First-principles data

| Compound | Case | Functional | Remark | Result |
|---|---|---|---|---|
| amorphous indium gallium zinc oxide with an atomic ratio of In:Ga:Zn = 1:4:1 | O atom (bonded to 3 Ga; 2.67 Å from the defect) at interstitial H (charge +1; as a hydroxyl; nearest metals Ga at 2.3 Å, In at 2.8 Å, Ga at 3.0 Å, Zn at 3.1 Å and Ga at 3.2 Å) | LAK on r2SCAN geometries | such values missed their lab check; a learned potential made the glass; includes a lasting rearrangement of the glass | ¹⁷O quadrupolar coupling constant C_Q 5.31 MHz |
| amorphous Ga-Zn oxide (Ga:Zn = 2:1) | O atom (bonded to 2 Ga and 1 Zn at 1.82 to 1.88 Å), defect-free, quenched sample 8 | HSE06 on r2SCAN geometries | such values missed their lab check; a learned potential made the glass | ¹⁷O quadrupolar coupling constant C_Q 5.88 MHz |
| amorphous Ga-Zn-O with Ga:Zn = 1:5 | O atom (bonded to 3 Zn; 3.26 Å from the defect) at an O vacancy holding one H (charge +1; as H on metal; the missing O was bonded to 5 Zn; nearest metals Zn at 1.9 Å, Zn at 2.3 Å, Zn at 2.3 Å, Zn at 2.4 Å and Zn at 2.7 Å) | HSE06 on r2SCAN geometries | such values missed their lab check; a learned potential made the glass | ¹⁷O quadrupolar coupling constant C_Q 3.90 MHz |
| amorphous In-Ga-O with In:Ga = 1:2 | O atom (bonded to 3 Ga; 2.88 Å from the defect) at an O vacancy with one H 4.3 Å away (charge +1; as H on metal; the missing O was bonded to 1 In and 2 Ga; the metals nearest to the vacant site are Ga at 1.9 Å, In at 2.0 Å, Ga at 2.3 Å, In at 2.9 Å and Ga at 3.5 Å) | HSE06 on r2SCAN geometries | such values missed their lab check; a learned potential made the glass | ¹⁷O quadrupolar coupling constant C_Q 5.04 MHz |
| amorphous In-Zn-O with In:Zn = 1:1 | O atom (bonded to 1 In and 3 Zn; 2.55 Å from the defect) at interstitial H (charge -1; as H on metal; nearest metals In at 1.9 Å, Zn at 2.0 Å, In at 2.2 Å, In at 3.0 Å and In at 3.4 Å) | LAK on r2SCAN geometries | such values missed their lab check; a learned potential made the glass; usually not the lowest form at this charge; includes a lasting rearrangement of the glass | ¹⁷O quadrupolar coupling constant C_Q 1.24 MHz |
| amorphous indium gallium zinc oxide with an atomic ratio of In:Ga:Zn = 4:1:1 | O atom (bonded to 4 In at 2.16 to 2.41 Å), pristine, quenched model 5 | r²SCAN | such values missed their lab check; a learned potential made the glass; the sign means little, as η is near 1 | ¹⁷O quadrupolar coupling constant C_Q 1.51 MHz; quadrupolar asymmetry parameter ηQ 0.95 |
| amorphous In-Zn-O with In:Zn = 1:3 | O atom (bonded to 1 In and 3 Zn; 3.19 Å from the defect) at an O vacancy (charge +2; the missing O was bonded to 1 In and 3 Zn; nearest metals Zn at 2.3 Å, Zn at 2.3 Å, Zn at 2.5 Å, In at 2.5 Å and Zn at 3.1 Å) | LAK on r2SCAN geometries | such values missed their lab check; a learned potential made the glass; includes a lasting rearrangement of the glass | ¹⁷O quadrupolar coupling constant C_Q -3.33 MHz |
| amorphous In2O3 | O atom (bonded to 4 In at 2.15 to 2.34 Å), pristine, quenched model 6 | r²SCAN | such values missed their lab check; a learned potential made the glass | ¹⁷O quadrupolar coupling constant C_Q 3.51 MHz; quadrupolar asymmetry parameter ηQ 0.30 |
| amorphous Ga-Zn-O with Ga:Zn = 1:2 | O atom (bonded to 4 Zn; 3.25 Å from the defect) at an O vacancy (charge +2; the missing O was bonded to 4 Zn; nearest metals Zn at 1.9 Å, Zn at 2.1 Å, Zn at 2.4 Å, Zn at 3.0 Å and Zn at 3.3 Å) | r²SCAN | such values missed their lab check; a learned potential made the glass | ¹⁷O quadrupolar coupling constant C_Q 2.48 MHz; quadrupolar asymmetry parameter ηQ 0.80 |
| amorphous indium gallium zinc oxide with an atomic ratio of In:Ga:Zn = 2:3:1 | O atom (bonded to 1 In and 2 Ga; 2.71 Å from the defect) at an O vacancy holding one H (charge -1; as H on metal; the missing O was bonded to 1 In, 2 Ga and 1 Zn; nearest metals In at 1.6 Å, Ga at 2.0 Å, Ga at 2.1 Å, Zn at 2.7 Å and Ga at 3.5 Å) | HSE06 on r2SCAN geometries | such values missed their lab check; a learned potential made the glass; it may ionize in a larger cell; metals trap two of the electrons, and in HSE06 such forms are almost never as stable as charge +1 | ¹⁷O quadrupolar coupling constant C_Q 6.28 MHz |
| amorphous In-Zn-O with In:Zn = 2:1 | O atom (bonded to 2 In and 2 Zn; to 2 In and 1 Zn without the defect; 2.70 Å from the defect) at an O vacancy holding one H (charge -1; as H on metal; the missing O was bonded to 3 In; nearest metals In at 1.7 Å, In at 1.9 Å, In at 2.2 Å, In at 3.3 Å and In at 3.7 Å) | LAK on r2SCAN geometries | such values missed their lab check; a learned potential made the glass; it may ionize in a larger cell; metals trap two of the electrons, and in HSE06 such forms are almost never as stable as charge +1 | ¹⁷O quadrupolar coupling constant C_Q -2.36 MHz |
| amorphous indium gallium zinc oxide with an atomic ratio of In:Ga:Zn = 5:1:3 | O atom (bonded to 3 In and 1 Zn; 3.26 Å from the defect) at interstitial H (charge +1; as a hydroxyl; nearest metals Zn at 2.3 Å, Zn at 2.4 Å, Zn at 2.6 Å, In at 2.8 Å and Zn at 3.0 Å) | r²SCAN | such values missed their lab check; a learned potential made the glass | ¹⁷O quadrupolar coupling constant C_Q -2.50 MHz; quadrupolar asymmetry parameter ηQ 0.50 |
| amorphous indium gallium zinc oxide with an atomic ratio of In:Ga:Zn = 2:1:3 | O atom (bonded to 2 In and 2 Zn; 2.72 Å from the defect) at an O vacancy holding one H (charge -1; as H on metal; the missing O was bonded to 3 In and 1 Zn; nearest metals In at 2.0 Å, Zn at 2.4 Å, In at 2.4 Å, In at 2.5 Å and Zn at 2.9 Å) | r²SCAN | such values missed their lab check; a learned potential made the glass; metals trap two of the electrons, and in HSE06 such forms are almost never as stable as charge +1; includes a lasting rearrangement of the glass | ¹⁷O quadrupolar coupling constant C_Q 2.71 MHz; quadrupolar asymmetry parameter ηQ 0.17 |
| amorphous In-Ga-O with In:Ga = 1:5 | O atom (bonded to 3 Ga; 1.93 Å from the defect) at an O vacancy (charge 0; the missing O was bonded to 2 In and 2 Ga; nearest metals Ga at 1.0 Å, Ga at 2.2 Å, In at 2.2 Å, In at 2.8 Å and Ga at 3.2 Å) | LAK on r2SCAN geometries | such values missed their lab check; a learned potential made the glass | ¹⁷O quadrupolar coupling constant C_Q 5.49 MHz |
| amorphous Ga-Zn-O with Ga:Zn = 1:1 | O atom (bonded to 4 Zn; 3.30 Å from the defect) at interstitial H (charge -1; as H on metal; nearest metals Ga at 1.6 Å, Ga at 2.5 Å, Zn at 2.7 Å, Ga at 2.8 Å and Zn at 3.0 Å) | LAK on r2SCAN geometries | such values missed their lab check; a learned potential made the glass; usually not the lowest form at this charge; includes a lasting rearrangement of the glass | ¹⁷O quadrupolar coupling constant C_Q 1.52 MHz |
| amorphous indium gallium zinc oxide with an atomic ratio of In:Ga:Zn = 1:2:1 | O atom (bonded to 1 In and 2 Ga; 3.38 Å from the defect) at an O vacancy with one H 3.3 Å away (charge -1; as H on metal; the missing O was bonded to 2 Ga and 1 Zn; the metals nearest to the vacant site are In at 1.5 Å, Ga at 1.8 Å, Zn at 2.1 Å, In at 3.2 Å and Ga at 3.3 Å) | r²SCAN | such values missed their lab check; a learned potential made the glass; metals trap two of the electrons, and in HSE06 such forms are almost never as stable as charge +1 | ¹⁷O quadrupolar coupling constant C_Q 5.22 MHz; quadrupolar asymmetry parameter ηQ 0.65 |
| amorphous In-Ga-Zn oxide (In:Ga:Zn = 1:3:6) | O atom (bonded to 1 In and 3 Zn at 1.92 to 2.14 Å), defect-free, quenched sample 7 | r²SCAN | such values missed their lab check; a learned potential made the glass | ¹⁷O quadrupolar coupling constant C_Q 3.29 MHz; quadrupolar asymmetry parameter ηQ 0.41 |
| amorphous In-Ga-Zn oxide (In:Ga:Zn = 1:1:2) | O atom (neighbours Zn at 1.92 Å (which has 4 O), Zn at 1.96 Å (3 O), Zn at 1.98 Å (3 O), In at 2.20 Å (5 O); 2.82 Å from the defect) at an O vacancy holding two H (charge 0; as two H on metals; the missing O was bonded to 1 Ga and 2 Zn; nearest metals Ga at 1.9 Å, Zn at 1.9 Å, Zn at 2.1 Å, Zn at 3.1 Å and Ga at 3.3 Å) | LAK on r2SCAN geometries | such values missed their lab check; a learned potential made the glass | ¹⁷O quadrupolar coupling constant C_Q -2.59 MHz; quadrupolar asymmetry parameter ηQ 0.42 |
| amorphous In-Ga oxide (In:Ga = 3:1) | O atom (bonded to 2 In and 1 Ga at 1.85 to 2.11 Å), defect-free, quenched sample 8 | HSE06 on r2SCAN geometries | such values missed their lab check; a learned potential made the glass | ¹⁷O quadrupolar coupling constant C_Q 6.02 MHz |
| amorphous In-Ga-O with In:Ga = 2:1 | O atom (bonded to 2 In and 1 Ga; 2.14 Å from the defect) at an O vacancy (charge +2; the missing O was bonded to 2 In and 1 Ga; nearest metals Ga at 2.0 Å, In at 2.0 Å, In at 2.5 Å, In at 3.4 Å and In at 3.4 Å) | HSE06 on r2SCAN geometries | such values missed their lab check; a learned potential made the glass | ¹⁷O quadrupolar coupling constant C_Q 6.17 MHz |
| amorphous Ga-Zn-O with Ga:Zn = 5:1 | O atom (bonded to 3 Ga at 1.86 to 1.89 Å), pristine, quenched model 8 | HSE06 on r2SCAN geometries | such values missed their lab check; a learned potential made the glass | ¹⁷O quadrupolar coupling constant C_Q 5.75 MHz |
| amorphous In-Zn-O with In:Zn = 1:5 | O atom (bonded to 4 Zn at 1.94 to 2.00 Å) (the highest in coupling of 3 such), pristine, quenched model 3 | r²SCAN | such values missed their lab check; a learned potential made the glass | ¹⁷O quadrupolar coupling constant C_Q 2.87 MHz; quadrupolar asymmetry parameter ηQ 0.47 |
| amorphous In-Zn-O with In:Zn = 1:2 | O atom (bonded to 1 In and 3 Zn; 3.52 Å from the defect) at an O vacancy (charge 0; the missing O was bonded to 2 In and 2 Zn; nearest metals Zn at 1.5 Å, Zn at 1.6 Å, In at 2.3 Å, In at 2.6 Å and Zn at 2.9 Å) | LAK on r2SCAN geometries | such values missed their lab check; a learned potential made the glass | ¹⁷O quadrupolar coupling constant C_Q 3.45 MHz |
| amorphous indium gallium zinc oxide with an atomic ratio of In:Ga:Zn = 1:1:4 | O atom (bonded to 1 Ga and 3 Zn; 2.98 Å from the defect) at an O vacancy (charge +2; the missing O was bonded to 1 In and 3 Zn; nearest metals Zn at 1.8 Å, Zn at 2.0 Å, Zn at 2.2 Å, In at 2.4 Å and Ga at 3.5 Å) | HSE06 on r2SCAN geometries | such values missed their lab check; a learned potential made the glass | ¹⁷O quadrupolar coupling constant C_Q -2.42 MHz |
| amorphous In-Zn-O with In:Zn = 5:1 | O atom (bonded to 3 In and 1 Zn at 1.97 to 2.28 Å), pristine, quenched model 5 | r²SCAN | such values missed their lab check; a learned potential made the glass | ¹⁷O quadrupolar coupling constant C_Q 2.31 MHz; quadrupolar asymmetry parameter ηQ 0.31 |
| amorphous In-Ga-Zn oxide (In:Ga:Zn = 3:1:1) | O atom (bonded to 3 In and 1 Ga; to 2 In and 1 Ga without the defect; 1.89 Å from the defect) at an O vacancy holding one H (charge -1; as H on metal; the missing O was bonded to 2 In and 1 Ga; nearest metals In at 2.0 Å, Ga at 2.2 Å, In at 2.3 Å, In at 3.4 Å and Ga at 3.6 Å) | LAK on r2SCAN geometries | such values missed their lab check; a learned potential made the glass; metals trap two of the electrons, and in HSE06 such forms are almost never as stable as charge +1 | ¹⁷O quadrupolar coupling constant C_Q -3.01 MHz |
| amorphous In-Ga-O with In:Ga = 1:1 | O atom (bonded to 1 In and 2 Ga at 1.85 to 2.11 Å), pristine, quenched model 8 | r²SCAN | such values missed their lab check; a learned potential made the glass | ¹⁷O quadrupolar coupling constant C_Q 6.24 MHz; quadrupolar asymmetry parameter ηQ 0.33 |
| amorphous indium gallium zinc oxide with an atomic ratio of In:Ga:Zn = 3:2:1 | O atom (bonded to 2 In, 1 Ga and 1 Zn; 3.39 Å from the defect) at interstitial H (charge +1; as a hydroxyl; nearest metals Ga at 2.4 Å, In at 2.5 Å, In at 2.8 Å, In at 2.9 Å and In at 3.0 Å) | LAK on r2SCAN geometries | such values missed their lab check; a learned potential made the glass | ¹⁷O quadrupolar coupling constant C_Q -2.39 MHz |
| amorphous indium gallium zinc oxide with an atomic ratio of In:Ga:Zn = 2:1:2 | O atom (bonded to 1 In, 1 Ga and 1 Zn; 2.65 Å from the defect) at an O vacancy holding one H (charge -1; as H on metal; the missing O was bonded to 1 In, 1 Ga and 1 Zn; nearest metals Ga at 1.8 Å, Zn at 1.9 Å, Zn at 2.5 Å, In at 2.7 Å and Ga at 3.6 Å) | HSE06 on r2SCAN geometries | such values missed their lab check; a learned potential made the glass; it may ionize in a larger cell; metals trap two of the electrons, and in HSE06 such forms are almost never as stable as charge +1 | ¹⁷O quadrupolar coupling constant C_Q 5.61 MHz |
| amorphous Ga2O3 | O atom (bonded to 3 Ga at 1.81 to 1.99 Å), pristine, quenched model 8 | HSE06 on r2SCAN geometries | such values missed their lab check; a learned potential made the glass | ¹⁷O quadrupolar coupling constant C_Q 3.67 MHz |
| amorphous InGaZnO4 | O atom (bonded to 1 In and 3 Zn; 3.02 Å from the defect) at interstitial H (charge +1; as a hydroxyl; nearest metals Zn at 2.6 Å, In at 2.6 Å, Ga at 2.6 Å, In at 2.7 Å and Zn at 2.8 Å) | LAK on r2SCAN geometries | such values missed their lab check; a learned potential made the glass; includes a lasting rearrangement of the glass | ¹⁷O quadrupolar coupling constant C_Q -2.27 MHz |
| amorphous In-Ga-Zn oxide (In:Ga:Zn = 10:1:1) | O atom (bonded to 4 In; 3.51 Å from the defect) at an O vacancy (charge +2; the missing O was bonded to 3 In and 1 Zn; nearest metals In at 2.0 Å, Zn at 2.2 Å, In at 2.2 Å, In at 2.9 Å and Zn at 3.1 Å) | r²SCAN | such values missed their lab check; a learned potential made the glass; includes a lasting rearrangement of the glass | ¹⁷O quadrupolar coupling constant C_Q 2.38 MHz; quadrupolar asymmetry parameter ηQ 0.84 |